First-principles data

a-SiO₂ (4.1 OH/nm²), reaction [C2H3O2]* + TiCl4 → Cl* + [C2H3O2]TiCl3 at a full inhibitor layer of acetic acid (bound by AcOH + OH* → C2H3O2* + H2O; 3.4 per nm²), less one molecule per cell,, supercell area 1.45 nm², p_gas = 10 Pa by transition-state theory on optB88-vdW//r2SCAN+rVV10 (remark: not checked against measurements; an unconfirmed saddle; one patch of a glass that a learned potential made; the slab has a lower form; with estimated vibrations) -> log10 of the site-normalised net rate (s⁻¹) at 150 °C, parallel reactions not considered -5.7, log10 of the site-normalised net rate (s⁻¹) at 250 °C, parallel reactions not considered -4.6, log10 of the site-normalised net rate (s⁻¹) at 350 °C, parallel reactions not considered -3.8